Calculated properties

compound, space group, theory, formation energy [eV/atom]
Ti2Cr2O7, #2, HSEsol, -2.89
Sn2Ag3Ge3As6, #217, r2SCAN, -0.07
3R-AlCuO2, -, HSE06, -2.19
LaPb4KSe6, #141, r2SCAN+rVV10, -1.11
Be7C2N2, #227, HSE06, -0.60
Be2B3C2N7, P1, rev-vdW-DF2, -0.85
InCdHgAgS4, #82, r2SCAN+rVV10, -0.52
Pt2KSe3, #166, optB86b-vdW, -0.61
AlZn2Ta, #123, r2SCAN, -0.21
Zr2YN3, #139, r2SCAN, -1.92
Pd3K2Te4, #70, HSE06, -0.80
TaZrLaSrO4N2, #7, HSE06, -2.74